According to r²SCAN+rVV10, the band of the Ti-Cl stretch of Cl bonded to Ti (one mode per cell) at the reacting site before the step TiCl3* → TiCl2* + Cl* (earlier: TiCl4 dissociates at its bond to Cl) on bare ruthenium (0001) substrate (slab model with a cell area of 1.0 nm²) (remark: such values missed their lab check in r2SCAN+rVV10) has a harmonic frequency of 445 cm^-1.

At the DFT (r2SCAN) level, an O atom (bonded to 1 In and 2 Ga at 1.82 to 2.12 Å) in amorphous 2:3:1 indium-gallium-zinc oxide (pristine, quenched model 5) (remark: such values missed their lab check; a learned potential made the glass) shows a ¹⁷O quadrupolar coupling constant C_Q of 5.27 MHz and an EFG asymmetry parameter η of 0.38.

According to rev-vdW-DF2//r²SCAN+rVV10, the reaction Br* + H* → HBr(g) (recombinative desorption) at the two atoms of one dimer (Si-Br and Si-H) on otherwise H-covered 3C-SiC(001)-2×1 (1.52 nm² simulation cell) (remark: r2SCAN+rVV10 missed its lab check on barriers; no saddle was found) has an activation barrier of 3.62 eV.

According to DFT (r2SCAN), a Zn atom (bonded to 3 O; to 4 O without the defect; 2.52 Å from the defect) at an O vacancy holding one H (charge +1; as H on metal; the missing O was bonded to 3 In and 1 Zn; nearest metals In at 2.2 Å, In at 2.3 Å, Zn at 2.5 Å, In at 2.6 Å and Ga at 3.3 Å) in amorphous 4:1:1 indium-gallium-zinc oxide (remark: such values missed their lab check; a learned potential made the glass) has a nuclear quadrupole coupling constant C_Q of ⁶⁷Zn of 54.7 MHz and an EFG asymmetry parameter η of 0.25.

According to PBEsol ΔSCF on r²SCAN geometries, a sulfur–scandium defect pair (S_O–Sc_Hf) in monoclinic HfO2 (charge +3, on the O site with 3 Hf at 2.04 to 2.14 Å, atom: S with 2 O at 1.64 to 1.65 Å, 1 Sc at 2.48 Å and 4 Hf at 2.64 to 3.14 Å, part of the defect) (remark: such values missed their lab check, which had only other elements) has a S 2p core-level shift with respect to S_O in the 0 charge state of 5.21 eV.

According to hybrid DFT (HSE06), a silicon–vacancy defect pair (Si_Ga–V_Ga) in gallium arsenide (GaAs) (energetically preferred configuration in each charge state) (remark: the spin is unsure) has a (0/-1) charge transition level above the VBM at -1.5% hydrostatic volume change of 0.285 eV, a (0/-1) charge transition level above the VBM at +1.5% hydrostatic volume change of 0.310 eV, an ε(0/-1) − E_VBM at +2% (001) biaxial strain, lowest-energy orientation of 0.216 eV, a thermodynamic transition level (0/-1) relative to the valence band maximum, uniaxial stress along [110] giving -1% strain, energetically preferred orientation of 0.225 eV and a thermodynamic transition level (0/-1) relative to the valence band maximum, uniaxial stress along [110] giving +1% strain, energetically preferred orientation of 0.283 eV.

According to DFT (r2SCAN), a regular Si-O bond near the interface of SiO2 on Si(001) (0.7 Å into the amorphous SiO2 from interface 1, total charge 0, reaction: among the atoms of Si-O + HF, a step that breaks F-H and forms Si-F and O-H) (remark: one path at one site in one model; a more direct path may be much lower; the reactants have a lower arrangement; not checked against measurements) has a barrier for the forward reaction of 0.94 eV.

According to harmonic transition-state theory on RPBE//rev-vdW-DF2, the reaction AlH(CH3)2* → AlH(CH3)* + CH3* on Al/Ni-terminated NiAl(110) precovered with 2.4 dmap per nm² (1.64 nm² cell, dmap: 1-dimethylamino-2-propoxide) (remark: the layer has a lower arrangement that the search missed; any barrier to entering the layer is left out) has a log10 of the unblocked reaction probability per gas-surface encounter at 300 °C (no blocking by the layer) of -4.3.

According to collision theory for hard spheres 5 Å across, the metathesis reaction Ga(CH3)2F + Al(CH3)3 → Ga(CH3)3 + Al(CH3)2F in the gas phase (remark: not checked against measurements; no saddle was found, and the real rate may be far lower) has a decadic logarithm of an upper limit on the reaction rate constant in cm³ per molecule per second at 100 °C in the high-pressure limit of -9.5, a decadic logarithm of an upper limit on the reaction rate constant in cm³ per molecule per second at 200 °C in the high-pressure limit of -9.4, a decadic logarithm of an upper limit on the reaction rate constant in cm³ per molecule per second at 300 °C in the high-pressure limit of -9.4 and a decadic logarithm of an upper limit on the reaction rate constant in cm³ per molecule per second at 400 °C in the high-pressure limit of -9.4.

According to LAK on r²SCAN geometries, a Ga atom (bonded to 4 O; 3.20 Å from the defect) at interstitial H (charge -1; as a hydroxyl; nearest metals Ga at 2.6 Å, Ga at 2.6 Å, Ga at 2.8 Å, Ga at 2.8 Å and In at 3.0 Å) in amorphous In-Ga oxide (In:Ga = 1:5) (remark: such values missed their lab check; a learned potential made the glass; the structure isn't a minimum in HSE06; metals trap two of the electrons, and in HSE06 such forms are almost never as stable as charge +1; includes a lasting rearrangement of the glass) has a ⁷¹Ga C_Q of -16.7 MHz.

According to ωB97X-D3(BJ), the product-side complex on the gas-phase ligand-exchange pathway from In(C2H5)F2 + Zn(C2H5)2 to In(C2H5)2F + Zn(C2H5)F (S = 0) has a S_rel (298 K, 1 bar, separated reactants as zero) of -183.4 J/(mol K), a length of the additional F-Zn bond between the two reactants of 1.95 Å, a F–Zn Mayer BO (additional inter-reactant bond) of 0.42 and a Hirshfeld partial charge summed over the first reactant's atoms of -0.18 e.

At the HSE06 on r²SCAN+rVV10 geometries level, 2H-MoTe2:F (P63/mmc, 6.25% Te-site substitution, [F] = 1.6×10²¹ cm⁻³) (bulk layered crystal, periodic neutral dopants, undoped r2SCAN+rVV10 lattice, site symmetry 3m, no SOC) (remark: not checked against measurements; another form is close in energy, and other methods may prefer it) shows a separation of the K conduction valley above the conduction band edge in the pristine host of 0.175 eV and a depth of the valence valley at K below the valence band edge in the undoped host of 0.054 eV.

At the r²SCAN+rVV10 level, the band of the bend of OH bonded to Ga (mixed with the bend of OH bonded to two Zn; one mode per cell) at the reacting site before the step O-SiH2(NEt2)* + H2O → O-SiH2(OH)* + HNEt2 (earlier: SiH2(NEt2)2 binds at O-H and loses NEt2 as HNEt2) on OH-terminated amorphous InGaZnO4 (6.9 OH nm⁻²) (slab model with a cell area of 1.2 nm²) (remark: one small patch, and a learned potential made the glass) shows a participation of the named motion in the band of 74 %.

According to DFT (r2SCAN), a lithium–phosphorus defect pair (Li_Ga–P_N) in gallium nitride (GaN) (defect charge -2, point group C3v) has an average distance between the defect Li atom and 3 neighboring N atoms of 1.988 Å and a total spin moment m_spin of 0 μ_B.

At the DFT (PBEsol) level, the band of the bend of SiH bonded to three Si (4 modes per cell) at the reacting site after the step O-H* + O-MoO2Cl* → (O)2MoO2* + HCl (earlier: MoO2Cl2 binds at O-H and loses Cl as HCl) on Si(100)-(2×1):H,OH (one of each per dimer, OH at the same end of every dimer in a row) (slab model with a cell area of 1.2 nm²) (remark: the product may have lower forms) shows a harmonic band position averaged over modes with intensities as weights of 575 cm^-1.

At the B3LYP-D4/C-PCM level, the aqueous cleavage of the Hf-O bond of Hf(OH)3-OTi(OH)3 (a cluster model of doped or mixed HfO2) by acid hydrolysis with H3O⁺ (hydrolysis reaction, 3 additional explicit waters, etchant concentration 1 mol/L) (remark: this method missed its lab check; the metal has fewer neighbors than in many solids, so may react far more easily than its film; the metal may hold too few waters; ωB97M-V's barriers on metals are below measured ones; forms with a further bridge, which can be much lower, were left out) shows a Gibbs free energy increase at 25 °C between the two points that define the ωB97M-V barrier of 82.2 kJ mol⁻¹.

According to transition-state theory on PBEsol with r²SCAN+rVV10's prefactor, isolated Ti_ad on Al(111) (biaxial tension, ε = 3%) (remark: not checked against measurements; the prefactor is assumed, and may be tenfold off) has a rate per path of the adatom exchange mechanism with a surface-layer atom at 25 °C of 1.5e+08 s⁻¹, a rate per path of the adatom exchange mechanism with a surface-layer atom at 100 °C of 1.1e+09 s⁻¹, a rate per path of the adatom exchange mechanism with a surface-layer atom at 250 °C of 1.1e+10 s⁻¹ and a rate per path of the adatom exchange mechanism with a surface-layer atom at 400 °C of 4e+10 s⁻¹.

According to r²SCAN molecular dynamics, one impact of a neutral 25 eV H atom on WSe2 in the monolayer limit (normal incidence, impact line 0.51 Å from a top Se atom and 1.48 Å from a W atom 1.7 Å below the top, slab at 0 K) (remark: not checked against measurements; the pseudopotentials make the closest collision's repulsion too low; one trajectory, not a mean) has a kinetic energy of the scattered H of 23.28 eV, a reflected H energy as a percentage of its incident energy of 93.1 %, a polar exit angle θ_f of scattered H, measured from the normal of 57 degrees and a scattering angle of reflected H relative to the incident direction of 123 degrees.

According to PBE0-D3(BJ) on r²SCAN+rVV10 geometries, the reaction As-As + HF → As-F + H-As of one molecule with one As-As bond in non-crystalline As2Se3 (one 2.55 Å target bond screened for a low TS, attacked As coordinated by 2 Se and 1 As, leaving As coordinated by 2 Se and 1 As at 101° and 103° to the bond) (remark: a learned potential made the glass; the highest of 3 saddles) has a calculated E_g(Γ) at the transition state of 2.41 eV.

At the PBEsol ΔSCF on r²SCAN+rVV10 geometries level, a surface O atom (bonded to Ti; accepting an H bond from O; 0.4 Å below the adsorbate-free surface's top heavy atom) beside reacted Ti(NMe2)4 (turned into C8H25N4Ti (with H from the slab, on O)) on hydroxylated anatase TiO2(001), with 4.7 terminal OH per nm² (coverage 0.78 per nm²) (remark: its lab check passed, but had no case like this; the real surface's full reconstruction is left out; other products may be lower) shows an O 1s core ionization energy (relative to the vacuum level of the surface with no adsorbate, calibrated using one experimental peak) of 535.14 eV and an E_B(O 1s) − E_B(substrate O 1s) of -0.55 eV.

According to rev-vdW-DF2, the band of the Si-O stretch of OH bonded to Hf and Si (mixed with the torsion of OH bonded to Si; 2 modes per cell) at the reacting site before the step Hf-O-H* + InMe3 → Hf-O-InMe2* + CH4 (earlier: HfCl4 binds at O-H and loses Cl as HCl, then H2O replaces the grafted group's Cl with OH, releasing HCl (three times)) on α-cristobalite SiO2(101) with a single-silanol density of 4.9 nm⁻² (slab model with a cell area of 1.6 nm²) (remark: such values missed their lab check in r2SCAN+rVV10) has a harmonic band position averaged over modes with intensities as weights of 821 cm^-1.

According to binary-encounter-Bethe (BEB) theory on G0W0 levels//ωB97X-D3(BJ), gaseous As(OEt)2 (name: diethoxoarsenic) (remark: not checked against measurements) has a 50 eV total electron ionisation (EI) cross-section of 17.9 Å², a 70 eV total electron ionisation (EI) cross-section of 19.0 Å², a 100 eV total electron ionisation (EI) cross-section of 18.6 Å², a 200 eV total electron ionisation (EI) cross-section of 14.9 Å², a 500 eV total electron ionisation (EI) cross-section of 8.78 Å² and a 1000 eV total electron ionisation (EI) cross-section of 5.33 Å².

At the DD-PBE0 on HSE06 geometries level, substitutional vanadium on the silicon site in zinc-blende SiGe (an ordered alloy, charge -1, spin 1, about Td symmetry, nucleus: Si with 4 Ge at 2.39 to 2.41 Å, 3.94 Å from the atom with the most spin, mean of 12 alike) shows a Voronoi spin population of the atom of 0.002 electrons.

At the DFT (r2SCAN) level, Fe (Im-3m) (pure shear stress on the (112) plane in the [11-1] direction) (remark: functionals differ widely for this metal; past the first instability in PBEsol) shows a true shear stress at a shear strain of 24.5% of 11.6 GPa, a true shear stress at a shear strain of 28% of 12.2 GPa, a true shear stress at a shear strain of 31.5% of 12.7 GPa, a true shear stress at a shear strain of 35% of 12.7 GPa and a true shear stress at a shear strain of 38.5% of 12.4 GPa.